DFT results

An O atom (bonded to 2 In and 1 Ga; 2.88 Å from the defect) at an O vacancy holding one H (charge +1; as H on metal; the missing O was bonded to 1 In, 1 Ga and 2 Zn; nearest metals Ga at 1.9 Å, Zn at 2.3 Å, In at 2.5 Å, Zn at 2.6 Å and Ga at 3.2 Å) in non-crystalline In–Ga–Zn oxide with [In]:[Ga]:[Zn] = 3:2:1 was studied in HSE06 on r2SCAN geometries (remark: such values missed their lab check; a learned potential made the glass; includes a lasting rearrangement of the glass), where its ¹⁷O quadrupolar coupling constant C_Q equals 3.64 MHz.
Within HSE06 on r2SCAN geometries, an O atom (bonded to 3 In and 1 Zn; 3.18 Å from the defect) at interstitial H (charge +1; as a hydroxyl; nearest metals Ga at 2.5 Å, Zn at 2.6 Å, Zn at 2.8 Å, In at 2.9 Å and In at 2.9 Å) in non-crystalline In–Ga–Zn oxide with [In]:[Ga]:[Zn] = 2:3:1 (remark: such values missed their lab check; a learned potential made the glass) is found to have a ¹⁷O quadrupolar coupling constant C_Q of 1.19 MHz.
An O atom (bonded to 3 Ga; 3.76 Å from the defect) at an O vacancy (charge 0; the missing O was bonded to 2 Ga; nearest metals Ga at 1.4 Å, Ga at 1.6 Å, Ga at 2.7 Å, Ga at 3.6 Å and Ga at 3.6 Å) in Ga2O3 in the amorphous state was studied in r²SCAN (remark: such values missed their lab check; a learned potential made the glass; the sign means little, as η is near 1), where its ¹⁷O quadrupolar coupling constant C_Q equals -5.04 MHz and its quadrupole asymmetry parameter η equals 1.
Within HSE06 on r2SCAN geometries, an O atom (bonded to 2 In and 2 Zn; 2.84 Å from the defect) at interstitial H (charge -1; as H on metal; nearest metals In at 1.9 Å, In at 2.0 Å, In at 2.2 Å, In at 3.0 Å and Zn at 3.3 Å) in non-crystalline In-Zn oxide of metal composition In:Zn = 2:1 (remark: such values missed their lab check; a learned potential made the glass; usually not the lowest form at this charge; includes a lasting rearrangement of the glass) is found to have a ¹⁷O quadrupolar coupling constant C_Q of 1.90 MHz.
Within LAK on r2SCAN geometries, an O atom (bonded to 1 Ga and 3 Zn at 1.88 to 2.15 Å) (the lower in coupling of 2 such) in non-crystalline Ga-Zn oxide of metal composition Ga:Zn = 1:2 (defect-free, melt-quenched sample 3) (remark: such values missed their lab check; a learned potential made the glass) is found to have a ¹⁷O quadrupolar coupling constant C_Q of -2.56 MHz.
An O atom (bonded to 3 Ga at 1.88 to 1.91 Å) (the lower in coupling of 2 such) in non-crystalline In-Ga oxide of metal composition In:Ga = 1:5 (defect-free, melt-quenched sample 5) was studied in LAK on r2SCAN geometries (remark: such values missed their lab check; a learned potential made the glass), where its ¹⁷O quadrupolar coupling constant C_Q equals 5.51 MHz.
Within r²SCAN, an O atom (bonded to 3 In and 1 Zn; 3.35 Å from the defect) at an O vacancy (charge +2; the missing O was bonded to 4 In; nearest metals In at 2.0 Å, In at 2.2 Å, In at 2.3 Å, In at 2.3 Å and Ga at 3.4 Å) in non-crystalline In–Ga–Zn oxide with [In]:[Ga]:[Zn] = 10:1:1 (remark: such values missed their lab check; a learned potential made the glass) is found to have a ¹⁷O quadrupolar coupling constant C_Q of -1.51 MHz and a quadrupole asymmetry parameter η of 0.27.
Within LAK on r2SCAN geometries, an O atom (bonded to 1 In and 3 Zn at 1.94 to 2.14 Å) in non-crystalline In-Zn oxide of metal composition In:Zn = 1:2 (defect-free, melt-quenched sample 5) (remark: such values missed their lab check; a learned potential made the glass) is found to have a ¹⁷O quadrupolar coupling constant C_Q of -1.22 MHz.